formula & space group & method & result \\
\hline
V3PtB4 & #47 & r2SCAN & average volume per atom 9.4 Å3/atom \\
Ti3Zn2CuGa6 & #12 & PBEsol & enthalpy of formation -0.43 eV atom⁻¹ \\